Computed values

Sc2SbTe (P63/mmc) (spin-orbit: if heavy) was studied in the bands' velocities (r2SCAN, with PBEsol's spin-orbit correction), where its plasma energy in r2SCAN, with any correction for spin-orbit coupling equals 3.18 eV. Mg13HgSi7 (R3) was studied in HSE06 hybrid DFT, where its calculated band gap equals 0.45 eV. PbSnGe2Te4 (R3m) (temperature: 900, bands: hse06, carriers: electrons, doping: 19) was studied in AMSET without the carriers' screening of phonons (r2SCAN's bands fitted to HSE06's, with spin-orbit coupling), where its share of polar phonons in the pure crystal's scattering of electrons at 900 K equals 78 %, its rate at which polar phonons scatter electrons in the pure crystal at 900 K equals 77.7 per ps, its conductivity with 10¹⁹ electrons per cm³ at 900 K by AMSET equals 122 S/cm and its Seebeck coefficient with 10¹⁹ electrons per cm³ at 900 K by AMSET equals -340 μV/K. Ga3Al3O8 (P-1) was studied in r2SCAN meta-GGA, where its calculated band gap equals 3.90 eV. When InTi3N (cubic, Pm-3m) is measured, the density is 6.15 g/cm³ (X-ray density). InTi3N (No. 63) was studied in r2SCAN meta-GGA, where its density equals 6.03 g/cm³, its energy above competing phases equals -4 meV/atom, its cohesive energy equals 5.25 eV/atom and its states at Fermi level equals 0.66 per eV per atom. Measurements on InP (F-43m) find a surface energy of 0.86 J/m² (single crystal, (110) face, indentation bend fracture). Within r2SCAN+rVV10, the (311) surface of InP (indium phosphide) (remark: may be polar) is found to have a surface energy of 1.03 J/m². KCaVO4 (P-1) was studied in HSE06 hybrid DFT, where its formation energy equals -2.67 eV per atom. Within r2SCAN+rVV10, TlKSe (No. 11) is found to have a net magnetic moment of 0.00 μB per atom. The (01-11) surface of Al2Li6Si (No. 164) was studied in DFT (PBEsol), where its surface energy equals 0.86 J/m². The (01-12) surface of Ba4AgHgSnSb (R3m) was studied in r2SCAN+rVV10, where its surface energy equals 0.58 J/m². Within TASK, TiCu2Rb2Se4 (No. 132) is found to have a calculated excess of the least direct gap over the band gap in TASK of 0.10 eV. Hg4Sn3 (R-3m) was studied in r2SCAN meta-GGA, where its spin polarisation of the current, negative for the minority spin equals 0.00 %, its lowest plasma frequency of any direction equals 7.55 eV, its highest plasma frequency of any direction equals 8.38 eV, its resistivity times mean free path equals 9.7 10⁻¹⁶ Ω m², its resistivity times mean free path, along the best axis equals 9.0 10⁻¹⁶ Ω m² and its resistivity times mean free path, along the worst axis equals 11.3 10⁻¹⁶ Ω m².